Computed values

crystal  case  functional  remark  result
Si(100)-(2×1), with one H on each dimer atom  etch step (*Si)2(*SiH)CH + HCl(g) → (*Si)2CH2 + *SiHCl (HCl breaking the C-Si dimer bond; C in place of the reacting Si atom), 1.18 nm² cell  transition-state theory on HSE06-D3(BJ)//r2SCAN+rVV10  r2SCAN+rVV10 missed its lab check on barriers  decadic logarithm of the barrier-crossing frequency per vacant site in s⁻¹ from the gas at 1 Torr and 25 °C -22.0; decadic logarithm of the barrier-crossing frequency per vacant site in s⁻¹ from the gas at 1 Torr and 250 °C -11.2; decadic logarithm of the barrier-crossing frequency per vacant site in s⁻¹ from the gas at 1 Torr and 600 °C -5.3; log10 k (k in s⁻¹, reaction from the adsorbed state, 25 °C) -17.1; log10 k (k in s⁻¹, reaction from the adsorbed state, 250 °C) -4.6; log10 k (k in s⁻¹, reaction from the adsorbed state, 600 °C) 2.1
alpha-cristobalite SiO2 (101) surface bearing 4.9 F per square nanometre  ligand transfer F* + NbCl5 → Cl* + NbFCl4, which hands Cl to a top Si atom (originally bonded to 3 O and 1 F), 1.63 nm² surface cell  transition-state theory on r2SCAN+rVV10  this method missed its lab check on barriers; a higher saddle may lie on the way  common logarithm of the reaction frequency per free site in s⁻¹ at 150 °C, gas supplied at 1 Torr -7.9; common logarithm of the reaction frequency per free site in s⁻¹ at 250 °C, gas supplied at 1 Torr -6.5; common logarithm of the reaction frequency per free site in s⁻¹ at 350 °C, gas supplied at 1 Torr -5.4; log10 of the surface reaction rate constant in s⁻¹ at 150 °C, from the adsorbed state -0.6; log10 of the surface reaction rate constant in s⁻¹ at 250 °C, from the adsorbed state 1.8; log10 of the surface reaction rate constant in s⁻¹ at 350 °C, from the adsorbed state 3.4
H-terminated Si(001)-(2×1) apart from the reaction site, with one subsurface Ge atom directly below the reaction site  reaction SiHCl3(g) → SiHCl2* + Cl* (dissociative adsorption) at the two atoms of one dimer (bare Si and bare Si), 2.36 nm² surface cell  transition-state theory on HSE06-D3(BJ)//r2SCAN+rVV10  r2SCAN+rVV10 missed its lab check on barriers  log10 of the number of barrier crossings per second per free site from the gas at 1 Torr, 400 °C 3.3; log10 of the number of barrier crossings per second per free site from the gas at 1 Torr, 600 °C 2.9; log10 of the number of barrier crossings per second per free site from the gas at 1 Torr, 800 °C 2.6; log10 of the number of barrier crossings per second per free site from the gas at 1 Torr, 1000 °C 2.5; log10 of the surface reaction rate constant in s⁻¹, starting from the adsorbed state, at 400 °C 10.9; log10 of the surface reaction rate constant in s⁻¹, starting from the adsorbed state, at 600 °C 11.1
clean m-HfO2(001)  etch step CHF3(g) → CHF2 (on 1 Hf and 1 O) + F (on 2 Hf) (CHF3 breaking its C-F bond), 1.06 nm² surface cell  transition-state theory on ωB97M-V//r2SCAN+rVV10  not checked against measurements; the surface is metastable, as it has a lower form  common logarithm of the reaction frequency per free site in s⁻¹ at 25 °C, gas supplied at 1 Torr 1.4; common logarithm of the reaction frequency per free site in s⁻¹ at 250 °C, gas supplied at 1 Torr 1.6; common logarithm of the reaction frequency per free site in s⁻¹ at 600 °C, gas supplied at 1 Torr 2.0; log10 of the surface reaction rate constant in s⁻¹ at 25 °C, from the adsorbed state 2.0; log10 of the surface reaction rate constant in s⁻¹ at 250 °C, from the adsorbed state 6.6; log10 of the surface reaction rate constant in s⁻¹ at 600 °C, from the adsorbed state 9.1
AlN(10-10) with all outermost Al and N atoms singly capped by F and H respectively  etch step *AlF + HCl(g) → *AlF-Cl + H (on 1 N) (HCl splitting its H-Cl bond), 0.93 nm² surface cell  transition-state theory on r2SCAN+rVV10  not checked against measurements; a higher saddle may lie on the way  decadic logarithm of the barrier-crossing frequency per vacant site in s⁻¹ from the gas at 1 Torr and 25 °C -26.1; decadic logarithm of the barrier-crossing frequency per vacant site in s⁻¹ from the gas at 1 Torr and 250 °C -14.1; decadic logarithm of the barrier-crossing frequency per vacant site in s⁻¹ from the gas at 1 Torr and 600 °C -7.6; log10 k (k in s⁻¹, reaction from the adsorbed state, 25 °C) -23.8; log10 k (k in s⁻¹, reaction from the adsorbed state, 250 °C) -8.9; log10 k (k in s⁻¹, reaction from the adsorbed state, 600 °C) -0.9